Computed values

At the G₀W₀@r²SCAN, before the exciton level, wolframite-type NbScO4 in P2/c shows a calculated G0W0 band gap without excitonic effects of 5.48 eV.